At the vdW-DF-C09 level, the CaTaIr (101) surface (P4/nmm) (3.7 Å thick layer) shows a density of states within about 0.2 eV of the Fermi energy of 1.375 states/eV per atom.
At the MS1 level, a 2D slab of CaPb2Br6 (C2/m) (1-layer-thick film) shows an electron effective mass of 0.49 m0.